| Crystal | Symmetry | System | experiment | Method | Remark | Result |
|---|---|---|---|---|---|---|
| 15R-SiC | - | ε_[1-100] = +1.6%, uniaxial | unstrained SiC (alpha, wurtzite, P63mc): hole mass 1 m_e (300 K) | r2SCAN | - | hole mass (harmonic mean over directions) 0.687 m_e; energy relative to the unstrained cell 4.015 meV/atom; uniaxial stress, positive in tension 7.834 GPa |
| C6HF5O | Cc | -3% [100] uniaxial strain, lateral dimensions fixed | - | LDA | doubtful | hole mass (harmonic mean over directions) 5.945 m_e |
| NaYGe2S4 | P2/m | - | - | PBEsol | doubtful | hole mass (harmonic mean over directions) 0.566 m_e |
| GaInCu2S4 | I-42m | - | - | TASK | - | hole mass (harmonic mean over directions) 0.550 m_e |
| Sn2Al2O7 | C2/c | in the unit cell of Al2Ge2O7 | - | PBEsol | - | hole mass (harmonic mean over directions) 1.087 m_e |
| Zn2Mn2HgSTe4 | P1 | - | - | HLE16 | - | hole mass (harmonic mean over directions) 0.408 m_e; largest spin moment on one atom 4.552 μB |
| C18H16S2 | P21/c | at 1.5 GPa | - | r²SCAN+rVV10 | doubtful | hole mass (harmonic mean over directions) 2.889 m_e |
| C4H6N4O3S2 | P-1 | (100) in-plane biaxial strain of -1% | - | rVV10 | doubtful | hole mass (harmonic mean over directions) 5.437 m_e |
| Be2Zn2STe3 | R3m | - | - | LDA | - | hole mass (harmonic mean over directions) 0.278 m_e |
| SrB2PbS6 | R-3 | - | - | r2SCAN | doubtful | hole mass (harmonic mean over directions) 0.860 m_e |
| Ag3LiNa2C6 | R32 | - | - | PBEsol | - | hole mass (harmonic mean over directions) 1.589 m_e |
| Pb2ScO3F | P4/nmm | - | - | WC | doubtful | hole mass (harmonic mean over directions) 0.690 m_e |
| AlAsSiS | P3m1 | - | - | PBEsol+D3(BJ) | - | hole mass (harmonic mean over directions) 0.348 m_e; shear modulus (Hill average) 25.10 GPa; Young's modulus (Hill average) 62.82 GPa; elastic constant C11 132.1 GPa; elastic constant C12 30.83 GPa |
| SrCsH3 | Pm-3m | - | - | r2SCAN | - | hole mass (harmonic mean over directions) 0.924 m_e |
| Mg8SeTe7 | Fmm2 | (100) in-plane biaxial strain of +1.5% | - | PBEsol | - | hole mass (harmonic mean over directions) 0.686 m_e; energy relative to the unstrained cell 2.629 meV/atom; mean in-plane stress, positive in tension 0.886 GPa |
| CsGaTe2 | Ama2 | - | - | HSE06 | doubtful | hole mass (harmonic mean over directions) 0.829 m_e |
| AlBN2 | P-4m2 | - | - | GLLB-SC | doubtful | hole mass (harmonic mean over directions) 0.950 m_e |
| SnSrO3 | Imma | ε_[010] = +2.4%, uniaxial | - | GLLB-SC | doubtful | hole mass (harmonic mean over directions) 1.991 m_e |
| HgCd2BeMg2S6 | Pm | - | - | LDA | - | hole mass (harmonic mean over directions) 0.432 m_e |
| SnPb4Se3Te2 | R3m | - | - | LDA | doubtful: the gap is so narrow that the bands may be inverted | hole mass (harmonic mean over directions) 0.097 m_e |
| C6H14P4O4Te2 | P-1 | (001) in-plane biaxial strain of -2.4% | - | r²SCAN+D3(BJ) | - | hole mass (harmonic mean over directions) 1.775 m_e |
| cinnabar (HgS) | - | 2 GPa | - | r²SCAN+D3(BJ) | doubtful: two programs disagree under rev-vdW-DF2 | hole mass (harmonic mean over directions) 1.122 m_e |
| Sn2Ir2SeS | Pc | (010) in-plane biaxial strain of +1.2% | - | PBEsol | doubtful | hole mass (harmonic mean over directions) 0.340 m_e |
| C3H12AlN | R3m | +3.6% biaxial strain in the (11-20) plane, other dimensions held | - | r2SCAN | - | hole mass (harmonic mean over directions) 3.916 m_e |
| ZnS | P3m1 | (10-10) in-plane biaxial strain of +2%, no out-of-plane cell relaxation | unstrained ZnS (phase not stated): hole mass 0.57 m_e (average weighted mass) | r2SCAN | - | hole mass (harmonic mean over directions) 0.470 m_e; energy relative to the unstrained cell 8.209 meV/atom; mean in-plane stress, positive in tension 3.453 GPa |
| SnMg2SiN4 | I-42m | - | - | PBEsol+D3 | - | hole mass (harmonic mean over directions) 1.343 m_e |
| Sn3Si3N8 | C2 | - | - | HSE06 | doubtful | hole mass (harmonic mean over directions) 1.490 m_e |
| B5AlN4P2 | R3 | +0.5% biaxial strain in the (0001) plane | - | TASK | - | hole mass (harmonic mean over directions) 0.659 m_e |
| CaPb4Se5 | I4/m | - | - | PBEsol | - | hole mass (harmonic mean over directions) 0.264 m_e; median energy of the optical transitions 2.755 eV |
| Pb2H6Zn | P21/c | - | - | r²SCAN+rVV10 | - | hole mass (harmonic mean over directions) 0.417 m_e |
| β-BeO | - | (100) in-plane biaxial strain of +1% | - | r2SCAN | - | hole mass (harmonic mean over directions) 1.225 m_e; median energy of the optical transitions 15.03 eV; energy relative to the unstrained cell 1.742 meV/atom; mean in-plane stress, positive in tension 4.282 GPa |
| Rb2Sn2AsBi | P3m1 | - | - | TASK | - | hole mass (harmonic mean over directions) 0.235 m_e |